Simulation summary

PBEsol gives rhombohedral LuScAsTe [R3m, rhombohedral] a C13 of 51.32 GPa, a C33 of 147.8 GPa, a C44 of 63.85 GPa, an isotropically averaged Drude plasma energy of 3.101 eV, an unscreened plasma energy in the basal plane of 3.615 eV and a c-axis Drude plasma frequency of 1.650 eV. HSE06 predicts that tetragonal ScZrCoZn [P4mm, tetragonal] has a C13 of 66.98 GPa, a C33 of 151.0 GPa, a C44 of 79.40 GPa, a largest atomic spin magnetic moment of 1.785 μB, a ν_VRH of 0.228 and an isotropic aggregate VP of 5.487 km/s.